First-principles data

## Au4AgSn3 (Pmm2, orthorhombic), +2% strain along the [001] axis, no transverse cell relaxation
PBEsol results
remark: without LO-TO splitting
top optical phonon: 171 cm⁻¹

## BeMn4Se2Te3 (Cm, monoclinic), at the lattice parameters of BeCd4Se2Te3
HSE06 results
lowest optical phonon at the zone centre (negative if imaginary): 41.90 cm⁻¹

## TiAu2 (I4/mmm)
HSE06 results
net moment: 0.24 μB per atom

## BaSr3Zn2 (P4mm, tetragonal)
PET-OMat-S (machine-learned potential) results
remark: without LO-TO splitting
top optical phonon: 106 cm⁻¹

## CuInSe2 (P-4m2), +3% biaxial strain in the (001) plane, other dimensions held
rSCAN results
energy relative to the unstrained cell: 17.07 meV/atom
mean in-plane stress, positive in tension: 3.527 GPa

## InB3Sb2As2 (Amm2, orthorhombic)
TM results
density of states within about 0.2 eV of the Fermi level: 0.168 states/eV per atom

## La2Au4Zn3Cd (C222, orthorhombic)
r²SCAN results
volume: 21.5 Å³ per atom

## Cu2InAlSe4 (I-4, tetragonal)
PET-MAD-S 1.6 (machine-learned potential) results
volume: 23.1 Å³ per atom